Simulation summary

(311)-oriented GaMg3 surface [Pm-3m], d_slab = 11.7 Å
functional: optB86b-vdW
work function: 3.76 eV

AgFeNi6 [P4/mmm]
functional: PBEsol
lattice constant a: 3.561 Å
lattice constant c: 7.098 Å

rocksalt CdO, vanadium incorporated on the cadmium sublattice, 1/16 substitution
functional: r2SCAN
remark: doubtful: the run may have ended in a false, metastable or unconverged electronic or spin state
density of states within about 0.4 eV of the Fermi level: 0.154 states/eV per atom
spin polarisation near the Fermi level: 82.51 %
net spin moment of the cell: 2.289 μB
largest spin moment on one atom: 1.938 μB

Y4SbAsSe2 [P2/m], neutral Y vacancy (next to 2 As, 1 Sb and 3 Se), 32-atom cell, from the pure elements
functional: r2SCAN
formation energy: 2.28 eV

IrAsTe [P213], O substituting for As, 1 in 8
functional: TASK
remark: doubtful: the moment doesn't fit the electron count, so bands are partly filled on this k-mesh
net spin moment of the cell: 0.853 μB
largest spin moment on one atom: 0.217 μB

CoS3Sb [C2/m], ultrathin sheet, number of layers: 1
functional: LDA
ionization potential: 5.37 eV

CaCuGe2Pt [I-4m2]
functional: HSE12+SOC
density of states within about 0.2 eV of the Fermi level: 0.344 states/eV per atom

FeMn2S4 [Cm], neutral V_Mn (4-fold site), simulation box of 28 atoms
functional: PBEsol
mean outward shift of the defect site's first shell of neighbours: -0.102 Å
largest shift of a host atom: 0.361 Å